Simulation summary

Q: What does PBEsol give for the band of the O-H stretch of weakly hydrogen-bonded OH bonded to Si (3 modes per cell) at the reacting site after the step O-SiMe3* + SiCl4 → O-SiCl3* + SiMe3Cl (earlier: SiMe3(NMe2) binds at O-H and loses NMe2 as HNMe2) on alpha-cristobalite SiO2 (101) surface carrying 4.9 × 10¹⁴ single silanols/cm² (A_cell = 1.6 nm²) (remark: the product may have lower forms)?
A: The mean length of the stretching bonds is 0.979 Å.